Compound & Space group & System & Method & Remark & Result \\
\hline
α-quartz SiO2 & P3221, trigonal & Hf substitutional on Si, atoms exchanged with reservoirs of the pure elements & rev-vdW-DF2 with HSE06 band edges & not converged with the cell's size; not checked against measurements & ΔHf (EF = E_VBM + Eg/2) -0.86 eV; preferred defect charge q with the electron chemical potential at mid-gap 0.00 e \\
α-SnO & P4/nmm & interstitial Cl, with the pure elements as reservoirs & HSE06 & an unsure finite-size correction; a lower state may be missing; not checked against measurements & ΔHf (EF = E_VBM + Eg/2) 0.64 eV; preferred defect charge q with the electron chemical potential at mid-gap 1 e; ΔEf(q = +1) with the Fermi energy at the VBM 0.47 eV \\
ZrO2 & Pca21 & interstitial B, with the pure elements as reservoirs & HSE06 & a lower state may be missing; not checked against measurements & ΔHf (EF = E_VBM + Eg/2) -0.34 eV; preferred defect charge q with the electron chemical potential at mid-gap 3 e; ΔEf(q = +3) with the Fermi energy at the VBM -8.63 eV; ΔEf(q = -1) with the Fermi energy at the VBM 8.09 eV \\
alpha-Al2O3 & R-3c & interstitial Li, with the pure elements as reservoirs & HSE06 & a lower state may be missing; not checked against measurements & ΔHf (EF = E_VBM + Eg/2) 0.12 eV; preferred defect charge q with the electron chemical potential at mid-gap 1 e; ΔEf(q = +1) with the Fermi energy at the VBM -3.94 eV \\
GaAs & - & Te substitutional on As, atoms exchanged with reservoirs of the pure elements & r2SCAN with HSE06 band edges & not checked against measurements & ΔHf (EF = E_VBM + Eg/2) 0.48 eV; preferred defect charge q with the electron chemical potential at mid-gap 1 e \\
α-As2Te3 & - & Sn substitutional on As, Wyckoff letter i, multiplicity 4, first shell of 6 Te, mean neighbour distance 2.87 Å, atoms exchanged with the pure elements & HSE06 & not checked against measurements & ΔHf (EF = E_VBM + Eg/2) -0.25 eV; preferred defect charge q with the electron chemical potential at mid-gap 1 e; ΔEf(q = +1) with the Fermi energy at the VBM -0.64 eV; ΔEf(q = 0) with the Fermi energy at the VBM -0.20 eV; ΔEf(q = -1) with the Fermi energy at the VBM 0.28 eV \\
HfZrO4 & Cmmm, orthorhombic & Si substitutional on Hf, atoms exchanged with reservoirs of the pure elements & r2SCAN with HSE06 band edges & not checked against measurements & ΔHf (EF = E_VBM + Eg/2) 4.50 eV; preferred defect charge q with the electron chemical potential at mid-gap 0.00 e \\
HfO2 & Pca21, orthorhombic & Ta substitutional on Hf, atoms exchanged with reservoirs of the pure elements & r2SCAN with HSE06 band edges & not checked against measurements & ΔHf (EF = E_VBM + Eg/2) 1.92 eV; preferred defect charge q with the electron chemical potential at mid-gap 1 e \\
CuAu-ordered GaAlAs2 & P-4m2, tetragonal & Cu substitutional on Al, ordered alloy, chemical potentials referenced to the elemental phases & r2SCAN with HSE06 band edges & not checked against measurements & ΔHf (EF = E_VBM + Eg/2) 2.08 eV; preferred defect charge q with the electron chemical potential at mid-gap -1 e \\
rhombohedral BaTiO3 & R3m, rhombohedral & Cu substitutional on Ti, atoms exchanged with reservoirs of the pure elements & HSE06 & a hybrid suits this metal reservoir poorly; not checked against measurements & ΔHf (EF = E_VBM + Eg/2) 8.32 eV; preferred defect charge q with the electron chemical potential at mid-gap -2 e; ΔEf(q = -1) with the Fermi energy at the VBM 11.60 eV; ΔEf(q = -2) with the Fermi energy at the VBM 12.61 eV; ΔEf(q = -3) with the Fermi energy at the VBM 15.72 eV \\
wurtzite AlN & P63mc & Si on Al's site, with the pure elements as reservoirs & r2SCAN with HSE06 band edges & not checked against measurements & ΔHf (EF = E_VBM + Eg/2) 0.71 eV; preferred defect charge q with the electron chemical potential at mid-gap 1 e \\
cubic Sc2O3 & Ia-3 & C on Sc's site, on the 24d site with 6 O neighbours at a mean 2.12 Å, with the pure elements as reservoirs & HSE06 & a hybrid suits this metal reservoir poorly; not checked against measurements & ΔHf (EF = E_VBM + Eg/2) 8.71 eV; preferred defect charge q with the electron chemical potential at mid-gap 1 e; ΔEf(q = +1) with the Fermi energy at the VBM 5.85 eV; ΔEf(q = -1) with the Fermi energy at the VBM 13.65 eV \\
sinoite (Si2ON2) & - & Ce substitutional on Si, atoms exchanged with reservoirs of the pure elements & HSE06 & a hybrid suits this metal reservoir poorly; not checked against measurements & ΔHf (EF = E_VBM + Eg/2) 1.74 eV; preferred defect charge q with the electron chemical potential at mid-gap 0.00 e; ΔEf(q = +1) with the Fermi energy at the VBM 1.29 eV; ΔEf(q = 0) with the Fermi energy at the VBM 1.74 eV; ΔEf(q = -1) with the Fermi energy at the VBM 5.15 eV; ΔEf(q = -3) with the Fermi energy at the VBM 17.33 eV \\
bromellite (BeO) & - & Cl substitutional on O, atoms exchanged with reservoirs of the pure elements & r2SCAN with HSE06 band edges & not converged with the cell's size; not checked against measurements & ΔHf (EF = E_VBM + Eg/2) 6.28 eV; preferred defect charge q with the electron chemical potential at mid-gap 1 e \\
InN & - & C substitutional on N, atoms exchanged with reservoirs of the pure elements & HSE06 & an unsure finite-size correction; not checked against measurements & ΔHf (EF = E_VBM + Eg/2) 3.42 eV; preferred defect charge q with the electron chemical potential at mid-gap 0.00 e; ΔEf(q = 0) with the Fermi energy at the VBM 3.42 eV; ΔEf(q = -1) with the Fermi energy at the VBM 3.93 eV \\
Ge & - & Cu interstitial defect, atoms exchanged with reservoirs of the pure elements & HSE06 & an unsure finite-size correction; a lower state may be missing; not checked against measurements & ΔHf (EF = E_VBM + Eg/2) 1.70 eV; preferred defect charge q with the electron chemical potential at mid-gap 1 e; ΔEf(q = +1) with the Fermi energy at the VBM 1.32 eV \\
FeSi-type RuSi & P213 & C on Si's site, with the pure elements as reservoirs & rev-vdW-DF2 with HSE06 band edges & an unsure finite-size correction; not checked against measurements & ΔHf (EF = E_VBM + Eg/2) 3.57 eV; preferred defect charge q with the electron chemical potential at mid-gap 0.00 e \\
InP & - & Sn substitutional on P, atoms exchanged with reservoirs of the pure elements & r2SCAN+rVV10 with HSE06 band edges & not checked against measurements & ΔHf (EF = E_VBM + Eg/2) 2.07 eV; preferred defect charge q with the electron chemical potential at mid-gap -1 e \\
InAs & - & S substitutional on As, atoms exchanged with reservoirs of the pure elements & r2SCAN+rVV10 with HSE06 band edges & not checked against measurements & ΔHf (EF = E_VBM + Eg/2) -0.88 eV; preferred defect charge q with the electron chemical potential at mid-gap 1 e \\
c-In2O3 & - & Zr substitutional on In, Wyckoff position 24d, 6 O neighbors, mean distance 2.19 Å, chemical potentials referenced to the elemental phases (Δμi = 0) & r2SCAN with HSE06 band edges & not checked against measurements & ΔHf (EF = E_VBM + Eg/2) -6.55 eV; preferred defect charge q with the electron chemical potential at mid-gap 1 e \\
ceria (CeO2) & Fm-3m, cubic & H interstitial defect, atoms exchanged with reservoirs of the pure elements & r2SCAN with HSE06 band edges & not checked against measurements & ΔHf (EF = E_VBM + Eg/2) -0.15 eV; preferred defect charge q with the electron chemical potential at mid-gap 1 e \\
2H-WSe2 & - & Pd interstitial defect, atoms exchanged with reservoirs of the pure elements & rev-vdW-DF2 with HSE06 band edges & a lower state may be missing; not checked against measurements & ΔHf (EF = E_VBM + Eg/2) 1.61 eV; preferred defect charge q with the electron chemical potential at mid-gap 0.00 e \\
zinc-blende GaP & F-43m & S on P's site, with the pure elements as reservoirs & r2SCAN with HSE06 band edges & not checked against measurements & ΔHf (EF = E_VBM + Eg/2) 0.00 eV; preferred defect charge q with the electron chemical potential at mid-gap 1 e \\
2H-MoTe2 & P63/mmc & Sn on Te's site, with the pure elements as reservoirs & HSE06 & not checked against measurements & ΔHf (EF = E_VBM + Eg/2) 1.99 eV; preferred defect charge q with the electron chemical potential at mid-gap 0.00 e; ΔEf(q = 0) with the Fermi energy at the VBM 1.99 eV; ΔEf(q = -1) with the Fermi energy at the VBM 2.68 eV; ΔEf(q = -2) with the Fermi energy at the VBM 3.64 eV \\
MgO & - & Na substitutional on Mg, atoms exchanged with reservoirs of the pure elements & rev-vdW-DF2 with HSE06 band edges & not checked against measurements & ΔHf (EF = E_VBM + Eg/2) 2.75 eV; preferred defect charge q with the electron chemical potential at mid-gap -1 e \\
3C-SiC & - & Mo interstitial defect, atoms exchanged with reservoirs of the pure elements & r2SCAN with HSE06 band edges & a lower state may be missing; not checked against measurements & ΔHf (EF = E_VBM + Eg/2) 8.91 eV; preferred defect charge q with the electron chemical potential at mid-gap 1 e \\
GaN & - & H interstitial defect, atoms exchanged with reservoirs of the pure elements & r2SCAN with HSE06 band edges & not checked against measurements & ΔHf (EF = E_VBM + Eg/2) 1.01 eV; preferred defect charge q with the electron chemical potential at mid-gap 1 e \\
B3 AlP & - & C substitutional on P, atoms exchanged with reservoirs of the pure elements & HSE06 & not checked against measurements & ΔHf (EF = E_VBM + Eg/2) 2.40 eV; preferred defect charge q with the electron chemical potential at mid-gap -1 e; ΔEf(q = -1) with the Fermi energy at the VBM 3.54 eV \\
rutile TiO2 & - & Sn substitutional on Ti, atoms exchanged with reservoirs of the pure elements & HSE06 & a hybrid suits this metal reservoir poorly; not checked against measurements & ΔHf (EF = E_VBM + Eg/2) 4.74 eV; preferred defect charge q with the electron chemical potential at mid-gap 0.00 e; ΔEf(q = +2) with the Fermi energy at the VBM 4.52 eV; ΔEf(q = 0) with the Fermi energy at the VBM 4.74 eV \\
beta-Ga2O3 & C2/m & In on Ga's site, on the 4i site with 6 O neighbours at a mean 2.00 Å, with the pure elements as reservoirs & rev-vdW-DF2 with HSE06 band edges & not checked against measurements & ΔHf (EF = E_VBM + Eg/2) 1.16 eV; preferred defect charge q with the electron chemical potential at mid-gap 0.00 e \\
tetragonal PbTiO3 & - & Al substitutional on Ti, atoms exchanged with reservoirs of the pure elements & rev-vdW-DF2 with HSE06 band edges & not checked against measurements & ΔHf (EF = E_VBM + Eg/2) 1.37 eV; preferred defect charge q with the electron chemical potential at mid-gap -1 e \\
GaSb & - & O interstitial defect, atoms exchanged with reservoirs of the pure elements & r2SCAN+rVV10 with HSE06 band edges & an unsure finite-size correction; a lower state may be missing; not checked against measurements & ΔHf (EF = E_VBM + Eg/2) -1.24 eV; preferred defect charge q with the electron chemical potential at mid-gap 0.00 e \\